According to r²SCAN, Co15Au5N4 in P-3m1 has a shear modulus of 87 GPa and an E-modulus of 227 GPa.
According to r²SCAN, Nb4Mo7Au6Si20 in I4/mmm has a shear modulus of 115 GPa and an E-modulus of 288 GPa.
As measured, BN (cubic, F-43m) has a shear modulus of 409 GPa. As measured, BN (hexagonal, P63/mmc) has a Young's modulus of 33.9 GPa (ceramic, 296 K, hot-pressed, anisotropic, perpendicular direction). At the r2SCAN+D4 level, BN in P63mc shows a shear modulus of 409 GPa and an E-modulus of 914 GPa.
At the r2SCAN+rVV10 level, Rb2PtP2 in Cmcm shows a shear modulus of 13 GPa and an E-modulus of 33 GPa.
According to r²SCAN, Ti5PtB8 in P-6m2 has a shear modulus of 156 GPa and an E-modulus of 385 GPa.
At the r2SCAN+rVV10 level, SrAl12Sb6Se10 in I-43m shows a shear modulus of 23 GPa and an E-modulus of 60 GPa.
According to r²SCAN, LaAlSi in I41md has a shear modulus of 59 GPa and an E-modulus of 142 GPa.
At the r2SCAN+U level, Cu2Ni4(TeO6)(TeO3)2 in P-1 shows a shear modulus of 28 GPa and an E-modulus of 73 GPa.
At the r²SCAN level, Pd3B in P6322 shows a shear modulus of 49 GPa and an E-modulus of 135 GPa.
At the r²SCAN level, Er3As5O12 in P1 shows a shear modulus of 43 GPa and an E-modulus of 108 GPa.
According to r2SCAN+U, ferric selenate in R-3 has a shear modulus of 29 GPa and an E-modulus of 73 GPa.
At the r²SCAN level, FeGa7(BAs4O16)(AsO4)5 in C2 shows a shear modulus of 24 GPa and an E-modulus of 60 GPa.
At the r²SCAN level, ilmenite magnesium titanium trioxide shows a shear modulus of 95 GPa and an E-modulus of 242 GPa.
At the r2SCAN+rVV10 level, KInTe2 in R-3m shows a shear modulus of 17 GPa and an E-modulus of 43 GPa.
According to r²SCAN, MgZn5Ti12O30 in Pm has a shear modulus of 70 GPa and an E-modulus of 187 GPa.
According to r²SCAN, Ti2Nb2Al4Si2C9 in P-3m1 has a shear modulus of 157 GPa and an E-modulus of 381 GPa.